| compound | symmetry | system | method | remark | result | observed |
|---|---|---|---|---|---|---|
| CaMg2PAs | P3m1 | neutral As interstitial, 30-atom cell, from the pure elements | LDA | doubtful: it includes the strain energy of another functional's geometry | formation energy 2.51 eV | - |
| La3Y2ScTe6 | C2/m | neutral tellurium-site vacancy (V_Te) (next to 3 La, 2 Sc and 1 Y), 36-site supercell, all Δμ = 0 relative to the elemental phases | vdW-DF3-opt2 | doubtful: it includes the strain energy of another functional's geometry | formation energy 3.92 eV | - |
| Au2Cu | I4/mmm | substitutional mercury on the gold site (Hg_Au), substituted fraction x = 1/18 | r2SCAN | - | density of states within about 0.4 eV of the Fermi level 0.267 states/eV per atom | - |
| InGa5Al2Sb8 | P1 | neutral antimony-site vacancy (V_Sb) (site 1 of 8), 32-site supercell, all Δμ = 0 relative to the elemental phases | PBEsol | - | formation energy 2.60 eV | - |
| Ag7AuAl6 | Amm2 | - | mBEEF | doubtful: it includes the strain energy of another functional's geometry | formation energy -0.19 eV per atom | - |
| VNi | P4/nmm | (101) surface, t_film = 10.3 Å | r2SCAN | - | surface energy 3.18 J/m² | - |
| CuPS | Pnma | (010) surface, t_film = 3.5 Å | HSE06 | - | calculated band gap 1.91 eV | - |
| Cd3Zn2S5 | C2 | (100) surface, t_film = 4.5 Å | PBEsol | - | calculated smallest direct gap 2.272 eV | - |
| TaNb2Mo5 | I4/mmm | - | r2SCAN+SOC | - | formation energy -0.13 eV per atom | - |
| K2NiO2 | I4/mmm | (110) surface, t_film = 5.5 Å | HSE06 | - | mean distance to the nearest neighbour 2.085 Å; distance between the film's outermost nuclei 2.795 Å; shortest distance between two atoms 1.692 Å | - |
| MgY2Ag | P4/mmm | (110) surface, t_film = 5.2 Å | r2SCAN | - | work function 3.58 eV | - |
| ZnC | P-3m1 | - | optPBE-vdW | - | density of states within about 0.4 eV of the Fermi level 0.137 states/eV per atom | - |
| Ti2CoIn | C2/m | (110) surface, t_film = 9.0 Å | WC | doubtful: it includes the strain energy of another functional's geometry | surface energy 1.92 J/m² | - |
| Nb5In | P4/mmm | (110) surface, t_film = 4.8 Å | HSE06 | doubtful: it includes the strain energy of another functional's geometry | surface energy 2.03 J/m² | - |
| AuGaTe2 | I-42d | neutral interstitial oxygen atom (O_i), cell size N_atoms = 32 | r2SCAN | - | calculated gap between filled and empty levels 0.112 eV | - |
| scheelite-type CaMoO4 | I41/a | - | r2SCAN | - | formation energy -2.79 eV per atom | formation enthalpy = -1541.4 kJ/mol (single crystal, 298 K) |
| Ag2GaBO4 | I-4 | - | LDA | - | calculated widest gap near the Fermi level 0.378 eV; calculated gap between filled and empty levels 0.378 eV | - |
| BaYNO | Pca21 | (100) surface, t_film = 10.7 Å | HSE06 | - | surface energy 0.83 J/m² | - |
| NbW2 | Cmmm | (100) surface, 4.8 Å film | PBEsol | - | density of states within about 0.2 eV of the Fermi level 1.143 states/eV per atom | - |
| Y2Ru3Cu | R-3m | neutral Y-on-Cu antisite, 24-atom cell | PBEsol | - | density of states within about 0.4 eV of the Fermi level 1.010 states/eV per atom | - |
| Co3CuAl2 | P4mm | neutral aluminum-site vacancy (V_Al) (next to 4 Al, 6 Co and 4 Cu), cell size N_atoms = 24 | HSE06 | - | largest spin moment on one atom 1.961 μB | - |
| AgP3O8 | C2/m | substitutional platinum on the silver site (Pt_Ag), substituted fraction x = 1/4 | r2SCAN | doubtful: two programs disagree under PBEsol | largest spin moment on one atom 0.622 μB | - |
| PdAg3 | P63/mmc | - | r2SCAN-L | - | density of states within about 0.2 eV of the Fermi level 0.284 states/eV per atom | - |
| ZrPdIn5 | P4/mmm | - | AM05 | - | density of states within about 0.4 eV of the Fermi level 0.478 states/eV per atom | - |
| La2AuSb4 | P-4m2 | - | r2SCAN | - | density of states within about 0.4 eV of the Fermi level 0.420 states/eV per atom | - |
| CdZnSn2As4 | I-4 | - | r2SCAN | - | lattice constant a 5.995 Å; lattice constant c 11.94 Å; density 5.535 g/cm³; mean distance to the nearest neighbour 2.537 Å; mean distance from Sn to its 4 nearest neighbours 2.627 Å | - |
| BaAg2SnS3Se | P1 | - | HSE06 | - | calculated widest gap near the Fermi level 1.329 eV; calculated gap between filled and empty levels 1.329 eV | - |
| Hf3TiS8 | R-3m | 2D sheet, 3L | r2SCAN+SOC | - | ionization potential 6.44 eV | - |
| Ti8In | I4/mmm | (001) surface, t_film = 3.9 Å | r2SCAN+rVV10 | - | density of states within about 0.2 eV of the Fermi level 0.998 states/eV per atom | - |
| AgInSe2 | R-3m | Co substituting for In, 1 in 7 | N12 | doubtful: it includes the strain energy of another functional's geometry | substitution energy 0.57 eV | - |
| PtRh2S4 | I41/amd | - | LDA | - | density of states within about 0.4 eV of the Fermi level 0.518 states/eV per atom | - |
| Ag2CdP2S6 | C2/c | - | HSE06+D3 | - | lattice constant a 6.415 Å; lattice constant b 11.09 Å; lattice constant c 13.66 Å; density 4.027 g/cm³; mean distance to the nearest neighbour 2.163 Å; β of the conventional cell 98.57 ° | - |